LDA gives NaCl-type GaN with Sc substituting 16.7% of the cations (zero stress, one Ga40Sc8N48 special quasirandom structure (SQS)) (remark: the same calculation in r2SCAN+rVV10 missed its lab check) a ΔE relative to wurtzite of 570.0 meV per formula unit. transition-state theory on r²SCAN+rVV10 gives the reaction RuCp2 → C10H9Ru* + H* (by C-H scission, and then H2O leaves to the gas, taking the surface's OH with it; RuCp2 = bis(cyclopentadienyl)ruthenium) on wurtzite-structure (B4) CoO(0001) with 5.7 bridging OH per nm², standing in for the native oxide of cobalt (surface cell area 1.40 nm², p = 10 Pa) (remark: this method missed its lab check on sticking probabilities; a higher saddle may lie on the way; an unconfirmed saddle; an upper limit; from a constrained structure, not a true saddle) a log10 of the net rate per site in s⁻¹ at 150 °C, ignoring competing reactions of -2.7, a log10 of the net rate per site in s⁻¹ at 250 °C, ignoring competing reactions of -1.5, a log10 of the net rate per site in s⁻¹ at 350 °C, ignoring competing reactions of -0.7 and a log10 of the net rate per site in s⁻¹ at 450 °C, ignoring competing reactions of -0.1. PBE0-D3(BJ)//ωB97X-D3(BJ) predicts that the reactant complex of the gas-phase reaction Zr(N(CH3)2)4 + HOSiH2OSiH2OH → Zr(OSiH2OSiH2OH)(N(CH3)2)3 + HN(CH3)2 (singlet; second reactant: a molecular model of a pair of neighbouring silanols; surface modeled: silica) (remark: not checked against measurements) has a 298 K enthalpy referenced to the isolated reactants of -77.3 kJ mol⁻¹. r²SCAN with spin–orbit coupling + Boltzmann transport with a constant relaxation time predicts that Au2Sr [No. 74] (r2SCAN-optimized geometry with lattice parameters a < b < c) (remark: the same calculation in r2SCAN missed its lab check on Hall coefficients for a constant mean free path) has an ordinary R_H (B ∥ a, B → 0, 295 K) of -3.74 ×10⁻¹⁰ m³/C, a low-field Hall coefficient R_0 for H ∥ b at T = 295 K of -0.436 ×10⁻¹⁰ m³/C, a normal Hall coefficient at 295 K in a weak magnetic field parallel to c (negative for n-type conduction) of -2.85 ×10⁻¹⁰ m³/C and an orientationally averaged weak-field ordinary Hall coefficient at 295 K of -2.34 ×10⁻¹⁰ m³/C. r²SCAN predicts that an In atom (bonded to 5 O; 3.54 Å from the defect) at an O vacancy holding one H (charge -1; as H on metal; the missing O was bonded to 1 In and 2 Ga; nearest metals Ga at 1.6 Å, In at 2.1 Å, Ga at 2.5 Å, Zn at 3.4 Å and In at 3.5 Å) in a-InGaZnO4 at a low density of 5.53 g/cm³ (remark: not checked against measurements; a learned potential made the glass; metals trap two of the electrons, and in HSE06 such forms are almost never as stable as charge +1; includes a lasting rearrangement of the glass; without the cell's charged background, about 0.2 eV higher per unit of positive charge; with the core hole its sign may differ) has an In 1s XPS binding energy shift (initial-state approximation) referenced to the mean of all In sites in the defect-free film of -0.36 eV and a defect-induced initial-state shift in the In 1s binding energy of the same atom of -0.07 eV. B3LYP-D4/C-PCM with no outer waters gives [Cu(NH2OH)2(H2O)]⁺(aq) (T-shaped, singlet, ligand bound by 2 amine N, protonated at O on N ×2; ligand, in any protonation state: hydroxylamine) a shortest bond length from Cu to the ligand's amine N of 1.948 Å, a longest bond length from Cu to the ligand's amine N of 1.956 Å and a d(Cu–OH2) of 2.464 angstrom. CCSD(T)//ωB97X-D3(BJ) gives electron-impact production of Cl⁺ from gaseous RhCl with neutral Rh and 2 free electrons in the final state (remark: not checked against measurements; a ground state's spin is unsure; an atom's spin-orbit lowering may be too small) a thermodynamic threshold (T = 0 K) of 16.37 eV. HISS predicts that a single F-for-O substitution in an amorphous oxide with cation composition In:Ga:Zn = 5:1:6 (remark: a learned potential made the glass; not checked against measurements) has an RMS deviation of the O vacancy filling reaction energy from its site average (source ½F2, q = 0 unfilled and +1 filled, electron chemical potential at the CBM) of 0.54 eV.